Computed values

MACE-MPA-0 (machine-learned potential) run on hexagonal yttrium nitride (space group P63/mmc), Si_N defect, sublattice concentration 1/24 finished: substitutional energy = 4.94 eV
SCAN run on rhombohedral InAl3O6 (space group R3), Sn_Al defect (site 1 of 3), sublattice concentration 1/12 (remark: doubtful: it includes the strain energy of another functional's geometry) finished: substitutional energy = 7.15 eV
rev-vdW-DF2 run on zinc-blende cadmium telluride, Se_Te defect, sublattice concentration 1/16 (remark: doubtful: it includes the strain energy of another functional's geometry) finished: substitutional energy = -0.30 eV
GGA-PBE run on wurtzite zinc oxide, N_O defect, sublattice concentration 1/18 finished: substitutional energy = 4.56 eV